DFT results

Crystal	Case	Method	Remark	Result
perovskite PbTiO3	(110) film at 0% biaxial strain, space group P1	PBEsol	not checked against measurements	lowest zone-center optical phonon (20-atom cell, no LO-TO splitting) 45 cm-1; highest zone-center optical phonon (20-atom cell, no LO-TO splitting) 798 cm-1
perovskite CaTiO3 with 1 Pb for Ca in 8 formula units	stress-free, space group Pm	PBEsol	not checked against measurements	lowest zone-center optical phonon (40-atom cell, no LO-TO splitting) 65 cm-1; highest zone-center optical phonon (40-atom cell, no LO-TO splitting) 798 cm-1
N/F-substituted SrZrO₃ in the perovskite structure (1 O-site N and 1 O-site F per 8 f.u.)	lowest arrangement found, stress-free, space group P1	PBEsol	not checked against measurements	lowest zone-center optical phonon (40-atom cell, no LO-TO splitting) 64 cm-1; highest zone-center optical phonon (40-atom cell, no LO-TO splitting) 888 cm-1
anatase TiO2 with 1 P for Ti and 1 N for O in 16 formula units	lowest arrangement found, stress-free, space group P1	PBEsol	not checked against measurements	lowest zone-center optical phonon (48-atom cell, no LO-TO splitting) 61 cm-1; highest zone-center optical phonon (48-atom cell, no LO-TO splitting) 1022 cm-1
Ruddlesden-Popper-type Sr₄Ti₃O₁₀ in which Sr is partly replaced by La and Na (2 and 2, respectively, per 2 formula units)	lowest arrangement found, stress-free, space group Pc	PBEsol	not checked against measurements; the Ruddlesden-Popper cell can't hold tilts that may lower it; its symmetry isn't settled	lowest zone-center optical phonon (34-atom cell, no LO-TO splitting) 21 cm-1; highest zone-center optical phonon (34-atom cell, no LO-TO splitting) 829 cm-1
SrHfO₃ in the perovskite structure with 1 Na and 1 F substituting for Sr and O, respectively, per 8 f.u.	lowest arrangement found, stress-free, space group Pm	PBEsol	not checked against measurements	lowest zone-center optical phonon (40-atom cell, no LO-TO splitting) 67 cm-1; highest zone-center optical phonon (40-atom cell, no LO-TO splitting) 818 cm-1
rutile TiO₂ codoped with 2 Al_Ti and 1 Mo_Ti per 8 f.u.	lowest arrangement found, stress-free, space group C2	PBEsol	not checked against measurements; functionals give different space groups	lowest zone-center optical phonon (24-atom cell, no LO-TO splitting) 34 cm-1; highest zone-center optical phonon (24-atom cell, no LO-TO splitting) 852 cm-1
rutile-type TiO₂ with 1 substitutional Gd on the Ti sublattice and 1 interstitial H per 16-formula-unit cell	lowest arrangement found, stress-free, space group P1	PBEsol	not checked against measurements; the rutile cell can't hold a distortion that may lower it	lowest zone-center optical phonon (49-atom cell, no LO-TO splitting) 48 cm-1; highest zone-center optical phonon (49-atom cell, no LO-TO splitting) 3157 cm-1